Simulation summary

1. PtAl2 [Fm-3m], fluorite-type structure, in uniaxial strain normal to (100), lateral lattice held: DFT (r2SCAN) (remark: past the first instability in r2SCAN) stored elastic energy at 45% elongation 1078.0 meV per atom, stored elastic energy at 48% elongation 1181.1 meV per atom, stored elastic energy at 51% elongation 1283.8 meV per atom, stored elastic energy at 54% elongation 1385.8 meV per atom, stored elastic energy at 57% elongation 1486.2 meV per atom
2. W on Si's site near the interface of SiO2 on Si(001) (model 3), 1.4 Å into the amorphous SiO2 from interface 2, at a site bonded to 4 O: hybrid DFT (HSE06) (remark: one site in one model; this method missed its lab check) Fermi contact coupling of 183W at the atom carrying the most spin, charge state +1 111.9 MHz
3. IrSi [Pnma], solute Ti atoms, rich limits set by the pure elements or spontaneous vacancies, ignoring other compounds: DFT (r2SCAN) (remark: this method missed its lab check; this route is in doubt) Ir-rich equilibrium activation enthalpy of diffusion via V_Ir, with its most stable site as the zero of energy 5.92 eV, equilibrium activation energy for diffusion by the Ir vacancy mechanism, relative to its most stable site (Si-rich limit) 3.40 eV
4. AlN, Ca_Al-Va_N complex, charge 0, atom: Ca with 4 N at 2.20 to 2.89 Å, part of the defect: HSE06 ΔSCF on r2SCAN geometries (remark: such values missed their lab check, which had only other elements) Ca 2p BE shift referenced to the calcium-on-aluminum defect with charge -1 1.03 eV
5. indium gallium oxide (amorphous, 2 In per 1 Ga), In atom (bonded to 7 O; to 6 O without the defect; 3.49 Å from the defect) at interstitial H (charge -1; as a hydroxyl; nearest metals In at 2.6 Å, In at 2.6 Å, In at 2.6 Å, Ga at 2.8 Å and In at 2.9 Å): LAK on r2SCAN geometries (remark: such values missed their lab check, which had only other elements; a learned potential made the glass; it may ionize in a larger cell; metals trap two of the electrons, and in HSE06 such forms are almost never as stable as charge +1) indium-115 quadrupolar coupling C_Q -246 MHz
6. monoclinic (P21/c) Hf0.5Zr0.5O2, clamped to the polar phase's (011) plane at -3% biaxial strain, in its own lowest orientation, one quasi-random Hf16Zr16O64 cell: r2SCAN+rVV10 mean bond length around Hf 2.124 Å
7. α-cristobalite SiO2(101) with 4.9 single silanols per nm², band of the O-H stretch of OH bonded to Hf and Si (one mode per cell) at the reacting site before the step O-Hf(OMe)3* + H2O → O-Hf(OH)(OMe)2* + MeOH (earlier: Hf(OMe)4 monomer binds at O-H and loses OMe as MeOH), 1.6 nm² cell: rev-vdW-DF2 (remark: not checked against measurements) IR intensity per cell with the field normal to the surface 13 km/mol
8. gaseous SeCl(NMe2), name: chloro(dimethylamido)selenium: binary-encounter-Bethe (BEB) theory on G0W0 levels//ωB97X-D3(BJ) (remark: not checked against measurements) total ionization cross section at an incident electron energy of 10 eV 0.291 Å², total ionization cross section at an incident electron energy of 12 eV 1.07 Å², total ionization cross section at an incident electron energy of 15 eV 2.99 Å², total ionization cross section at an incident electron energy of 20 eV 6.66 Å², total ionization cross section at an incident electron energy of 30 eV 11.7 Å², total ionization cross section at an incident electron energy of 50 eV 15.6 Å²
9. Mg3CdTe4 [P-43m], Re_Mg center, an ordered alloy: DD-RSH-CAM (remark: a charge may not be stable) most positive stable charge state 3 e, minimum stable charge state -1 e
10. gas-phase reaction CH2CCHNCH2 → CH2NCHCCH + H: ωB97M(2)//PBE0-D3(BJ) (remark: not checked against measurements) enthalpy change for the reaction at 298 K 351.8 kJ/mol
11. CdTe, Ru_i center: hybrid DFT (HSE06) (remark: a lower state may be missing; this method missed its lab check on levels) 0–0 transition energy for hole capture starting from charge state 0 1.22 eV, Franck–Condon shift for hole capture at charge 0 0.36 eV, luminescence band maximum for radiative capture of a hole by the defect with charge 0 0.86 eV, luminescence band width at 300 K for capture of a hole by the defect with charge 0 0.32 eV
12. MgO [Fm-3m], Cu on Mg's site, net spin 1 μB at charge 0 and 0 μB at charge -1: HISS (remark: this method missed its lab check) ε(0/-1) − E_v 4.38 eV, E_c − ε(0/-1) 3.43 eV